{"compound": "alpha-alumina", "system": "complex formed by a substitutional F impurity at the O site and a substitutional F impurity at the O site (F_O–F_O), charge -2, atom: Al with 3 O at 1.94 to 2.15 Å, 1.2 Å from the defect", "method": "r²SCAN", "remark": "the vacancy's electrons may be shared out unevenly", "ground-state Bader charge of Al [e]": 2.12, "Al Bader charge variation ΔQ with respect to the perfect lattice [e]": -0.39}